Calculated properties

Formula, Space group, Case, Method, Remark, Result
"Y:Hf0.5Zr0.5O2 in the antipolar Pbca phase, 12.5 cation% Y, with compensating V_O on 3.12% of O sites", -, "clamped to the polar phase's (111) plane at -2% biaxial strain, in its own lowest orientation, one quasi-random Hf14Zr14Y4O62 cell", r2SCAN+rVV10, not checked against measurements, shortest pseudocubic lattice parameter 5.053 Å; intermediate-length cell edge in the pseudocubic setting 5.098 Å; longest pseudocubic lattice parameter 5.192 Å
Ga2O3 (amorphous), -, "Ga atom (bonded to 4 O; 3.63 Å from the defect) at interstitial H (charge -1; as a hydroxyl; nearest metals Ga at 2.4 Å, Ga at 2.5 Å, Ga at 2.7 Å, Ga at 2.9 Å and Ga at 3.2 Å)", DFT-r2SCAN, such values missed their lab check; a learned potential made the glass; metals trap two of the electrons; includes a lasting rearrangement of the glass, NQCC C_Q for Ga-71 7.8 MHz; asymmetry ηQ of the quadrupole coupling tensor 0.62
zinc-blende gallium(III) phosphide, F-43m, "O_P–O_P complex, charge -2, C1 symmetry, atom: the defect's O with the shorter distance to its nearest Ga, with 3 Ga as neighbours", DFT-r2SCAN, the cell may be too small, on-site force constant along the stiffest axis (all other atoms fixed) 19.6 eV/Å²; middle eigenvalue of the on-site force-constant matrix with all other atoms held fixed 9.46 eV/Å²; minimum principal value of the onsite force-constant tensor Φii (all other atoms clamped) 3.09 eV/Å²
CH3OH* → CH3* + OH* elementary step on molybdenum (110) with 2.3 acac ligands per square nanometre, -, "1.75 nm² cell, acac: acetylacetonate", RPBE//rev-vdW-DF2, "the layer has a lower arrangement that the search missed; the barrier may be too low, as DFT didn't follow the whole path", forward activation barrier from the adsorbed reactant 1.17 eV; apparent activation energy relative to the gas-phase reactant 1.25 eV
diamond (carbon), -, "Mg_C, charge -2", HSE06 (partly with r2SCAN force constants) + T-matrix, "not checked against measurements; from a small supercell, whose images affect the defect strongly", "lowest resonant phonon-scattering frequency, sharp or broad, from the scattering phase shifts 9.6 THz"
Co-doped (21-31) twin boundary in hcp Ru, -, 1.07 solute atoms per nm², RPBE, the same calculation in r2SCAN missed its lab check, "segregation energy at the most favorable segregation site, referenced to the lowest-energy bulk Ru site (negative means segregation is favorable) -0.42 eV"
wurtzite Al0.75Sc0.25N co-doped with Ca (8.33% of cation sites) and Ti (8.33% of cation sites), -, "stress-free, one quasi-random Al28Sc12Ti4Ca4N48 cell, uniform polarization reversal through the layered hexagonal structure", r2SCAN+rVV10, -, transition-state cell volume normalized per cation site 22.67 Å^3; c/a ratio in the transition-state geometry 1.282; calculated energy band gap (at the transition state) 1.44 eV
B4C (boron carbide), Cm, "Pt_i, with the pure elements as reservoirs", rev-vdW-DF2 with HSE06 band edges, a lower state may be missing; not checked against measurements, defect formation energy with EF halfway between the VBM and CBM 6.48 eV; favoured charge state with the Fermi energy at the middle of the band gap 0.00 e
amorphous oxide with a metal composition of In:Ga:Zn = 4:1:1, -, "Zn atom (with a share of the trapped electrons; neighbours O at 1.98, 2.04 and 2.05 Å; nearest metal Ga at 2.44 Å; 3.76 Å from the defect) at interstitial H (charge -1; as a hydroxyl; nearest metals Zn at 2.4 Å, In at 2.7 Å, In at 3.1 Å, Ga at 3.1 Å and Ga at 3.2 Å)", DFT-r2SCAN, "a learned potential made the glass; it may ionize in a larger cell; metals trap two of the electrons, and in HSE06 such forms are almost never as stable as charge +1; includes a lasting rearrangement of the glass", increase in s-electron count within the atomic sphere relative to the same atom without the defect 0.08
WOCl4 adsorbed on Si-terminated tetragonal WSi2(112) precovered with 3.2 N(CH3)2 per nm², -, 1.24 nm² cell, r2SCAN+rVV10//rev-vdW-DF2, the same calculation in rev-vdW-DF2 missed its lab check on clean surfaces; an adsorbed state may be short-lived, change in adsorption energy relative to the clean surface (positive = weaker binding) 0.11 eV
amorphous indium-gallium oxide (2:1 In:Ga), -, "Ga atom (bonded to 5 O; 3.54 Å from the defect) at an O vacancy holding one H (charge -1; as H on metal; the missing O was bonded to 3 In and 1 Ga; nearest metals In at 1.9 Å, Ga at 2.1 Å, In at 2.1 Å, In at 2.6 Å and In at 3.3 Å)", HSE06 on r2SCAN geometries, "such values missed their lab check; a learned potential made the glass; the structure isn't a minimum in HSE06; it may ionize in a larger cell; metals trap two of the electrons, and in HSE06 such forms are almost never as stable as charge +1", NQCC C_Q for Ga-71 16.0 MHz
CH3C(CH2)NC(CH2)NC(CH3)CH3* → CH3C(CH2)NC(CH2)NC(CH2)CH3* + H* on Al/Cu-terminated η2-CuAl(001) (axes b < c < a), -, -, RPBE//rev-vdW-DF2, not checked against measurements, ΔE_rxn (species adsorbed separately) 0.04 eV
pre-reaction complex of the gas-phase protolysis Pt(CH3)F(CO)2 + HF → PtF2(CO)2 + CH4, -, singlet, PBE0-D3(BJ)//ωB97X-D3(BJ), not checked against measurements, enthalpy relative to the separated reactants at 298 K -47.9 kJ/mol
reaction Cu(hfac)(cod)* → Cu(cyclo[CCH2CH2CHCHCH2CH2CH])(hfac)* + H* on Al-terminated θ-CuAl2(001), -, "cod: 1,5-cyclooctadiene, hfac: hexafluoroacetylacetonate", rev-vdW-DF2, "a lower path, on which other bonds change too, may exist; it probably has a faster way to split", "length of the breaking C-H bond in the transition state 1.48 Å; imaginary frequency of the transition state (magnitude, rigid slab) 1051 cm^-1; net charge on the adsorbate at the saddle point (Bader partitioning) -2.83 e; E_ZPE(TS) − E_ZPE(IS) -0.21 eV"
amorphous gallium-zinc oxide (5:1 Ga:Zn), -, "Ga atom (bonded to 4 O; 3.18 Å from the defect) at interstitial H (charge +1; as a hydroxyl; nearest metals Ga at 2.4 Å, Zn at 2.5 Å, Ga at 3.0 Å, Ga at 3.1 Å and Ga at 3.2 Å)", LAK on r2SCAN geometries, such values missed their lab check; a learned potential made the glass, NQCC C_Q for Ga-71 22.4 MHz
splitting of chemisorbed CH3F into adsorbed CH3 and a fluorine adatom on Al-terminated Ni2Al3(10-11), -, -, r2SCAN+rVV10//rev-vdW-DF2, the same calculation in rev-vdW-DF2 missed its lab check; a structure isn't fully relaxed, forward activation barrier from the adsorbed reactant 0.33 eV; apparent activation energy relative to the gas-phase reactant -0.11 eV
InGaZnO4 (IGZO), P2/m, "Sn_In–W_In complex, with its cations ordered, on the In site with 6 O neighbours at a mean 2.19 Å and the In site with 6 O neighbours at a mean 2.19 Å, net spin 1 μB at charge +3 and 2 μB at charge +2, in a metastable form at charge +3", DFT-r2SCAN, the pair isn't bound at some charges; such energies were too low in their lab check, vertical photoionisation energy for electron release from charge state +2 1.26 eV; vertical emission energy for radiative capture of a hole by the defect in charge state +2 0.53 eV
SiBrN(CH3)2 on Si-terminated Mo5Si3(110), -, -, rev-vdW-DF2, -, net Bader charge of the adsorbate -0.11 e; work function change upon adsorption at one adsorbate per 1.01 nm² -0.28 eV; highest-frequency harmonic mode of the adsorbate 3037 cm^-1
GaAl7N8 (gallium aluminum nitride), Cm, "Pt_i, an ordered alloy", G0W0@r2SCAN + r2SCAN relaxation energies, "a lower state may be missing; spin-orbit coupling matters here, and is left out; less sure for a partly filled d or f shell; an unsure finite-size correction; a charge may not be stable; the host's gap may be too narrow; not converged with the cell's size; not checked against measurements", (3+/2+) level relative to the valence band maximum 0.87 eV; (2+/+) level relative to the valence band maximum 1.25 eV
amorphous In-Ga-Zn oxide (In:Ga:Zn = 3:1:1), -, "In atom (bonded to 5 O at 2.06 to 2.26 Å), defect-free, quenched sample 5", LAK on r2SCAN geometries, "such values missed their lab check, which had only other elements; a learned potential made the glass; the sign means little, as η is near 1", C_Q(¹¹⁵In) -162 MHz
amorphous indium-zinc oxide (1:5 In:Zn), -, "Zn atom (bonded to 4 O at 1.92 to 2.00 Å) (the 3rd highest in coupling of 3 such), defect-free, quenched sample 6", r2SCAN with semicore states, such values missed their lab check; a learned potential made the glass, ⁶⁷Zn quadrupolar coupling constant C_Q -16.3 MHz
decomposition of adsorbed Ta(CH3)3Cl2 to adsorbed Ta(CH3)3Cl and adsorbed Cl on silicon-terminated TaSi2(10-12) with 11.8 preadsorbed silicon atoms per square nanometer, -, 1.53 nm² cell, rev-vdW-DF2, "this method missed its lab check on clean surfaces' barriers; no saddle, as the path falls straight to the products; the top lies below the separated reactants or products", "barrier along the proposed path, relative to the adsorbed reactant -0.06 eV; apparent activation energy along the proposed path, relative to the reactant in the gas phase -0.80 eV"
TiSi2 (titanium disilicide), Cmcm, "C49 structure, axes a < c < b, in tension along [010], other stresses relaxed", DFT-PBEsol, -, true stress at 1% tensile strain 1.85 GPa; true stress at 2.5% tensile strain 4.38 GPa; true stress at 5% tensile strain 8.04 GPa; true stress at 7.5% tensile strain 11.1 GPa; true stress at 10% tensile strain 13.8 GPa; true stress at 12.5% tensile strain 16.3 GPa
amorphous oxide with a metal composition of In:Ga:Zn = 2:1:3, -, "In atom (bonded to 6 O; 3.56 Å from the defect) at interstitial H (charge +1; as a hydroxyl; nearest metals Zn at 2.4 Å, In at 2.5 Å, Zn at 2.7 Å, In at 2.7 Å and Ga at 3.0 Å)", HSE06 on r2SCAN geometries, "such values missed their lab check, which had only other elements; a learned potential made the glass; includes a lasting rearrangement of the glass", C_Q(¹¹⁵In) 303 MHz
"InMe3 adsorbed on Ge(100)-(2×1), with one SH and one H on each dimer, and every SH on the same side of the row", -, "coverage 0.78 per nm², intact", r2SCAN+rVV10, "at best metastable, as a reacted form is lower in r2SCAN+rVV10", net Bader charge of the adsorbate -0.07 e; ΔE_vac on adsorption 0.22 eV
the reaction Ir(CH2CHCHCH2)(Cp)* → Ir(CH2CHCHCH2)* + (Cp)* on Ir(111) precovered with 5.6 CO per nm², -, 1.61 nm² cell, harmonic transition-state theory on RPBE//rev-vdW-DF2, "any barrier to entering the layer is left out; the saddle is mainly another motion than the bond's breaking; may be too fast, as any rise to the separated fragments isn't counted", "log10 of the probability of reaction per impinging gas molecule at 300 °C, provided the layer does not block it -27.0"
amorphous oxide with a metal composition of In:Ga:Zn = 1:3:6, -, "O atom (bonded to 1 In and 3 Zn; 3.81 Å from the defect) at interstitial H (charge -1; as a hydroxyl; nearest metals Zn at 2.6 Å, Zn at 2.6 Å, Zn at 2.6 Å, Ga at 2.7 Å and Zn at 2.7 Å)", LAK on r2SCAN geometries, "such values missed their lab check; a learned potential made the glass; metals trap two of the electrons, and in HSE06 such forms are almost never as stable as charge +1; includes a lasting rearrangement of the glass; the sign means little, as η is near 1", oxygen-17 quadrupolar coupling C_Q -1.41 MHz
pristine RuAl (110) facet, -, "N atom (in C8H24N4Ta; bonded to 2 C and Ta, and to Ru of the surface; one of 2 alike) of reacted Ta(NMe2)5 (split into C8H24N4Ta (on Al and Ru), C2H5N (on Al and Ru) and H (on Ru)), coverage 1.00 per nm²", PBEsol ΔSCF on r2SCAN+rVV10 geometries, not checked against measurements; other products may be lower, "core-level N 1s binding-energy shift (relative to N bonded to 2 C and Ta in gaseous Ta(NMe2)5, a mean over 5 such atoms, after adding the adsorbate-free surface's work function) 0.45 eV"
V2N (divanadium nitride), P-31m, "F_i, under 1 bar of F2, if no compound forms", DFT-r2SCAN, "not checked against measurements; beyond the dilute limit, so only a formal value", "log₁₀ ceq (dissolved F atoms per host atom, T = 100 °C) 4.2; log₁₀ ceq (dissolved F atoms per host atom, T = 400 °C) 0.1; log₁₀ ceq (dissolved F atoms per host atom, T = 800 °C) -1.7"
bare α-Al2O3(0001), -, "surface O atom (bonded to H and 3 Al; 0.1 Å below the adsorbate-free surface's top heavy atom) beside the adsorbed product of the step NH3 → NH2* + H* (NH3 dissociates at a bond to H), coverage 0.73 per nm²", r2SCAN+rVV10, the product may have lower forms, internuclear distance of the oxygen-hydrogen bond 0.97 Å; minimum bond distance r_min(O–Al) 1.88 Å; maximum O–Al bond length 2.04 Å
In2O3 in the Ia-3 structure with 3.12% substitution of In by Ce (9.5×10²⁰ cm⁻³), -, "periodic array of neutral dopants, site beside 6 O, at the undoped r2SCAN lattice, site symmetry 2, no spin-orbit coupling", TASK on r2SCAN geometries, "the same calculation in HSE06 missed its lab check; another form is close in energy, and other methods may prefer it; dopant states pin the Fermi level, so the carrier count is an estimate", calculated change in Eg with doping (host-like valence edge to host-like conduction edge) 0.122 eV
"zinc-blende ZnS(110), with one H2S for each top Zn, a third of them split into SH and H", -, "adsorbed product of the step S-H* + SiH3(NiPr2) → S-SiH3* + HNiPr2, coverage 0.82 per nm²", r2SCAN on r2SCAN+rVV10 geometries, "the surface is metastable, as it has a lower form; the product may have lower forms", "vacuum level (VL) shift due to the adsorbate, referenced to the adsorbate-free surface 0.00 eV"